Simulation summary

When In2Ga3AlP6 (P3m1) is calculated with PBEsol, the bulk modulus is 77 GPa.

When Ag2Co2Si2O7 (Ama2) is calculated with PBE+U, the calculated E_CBM − E_VBM over the mesh k-points only (may exceed the true Eg, taken as 0 if below 0.1 eV) is 1.53 eV.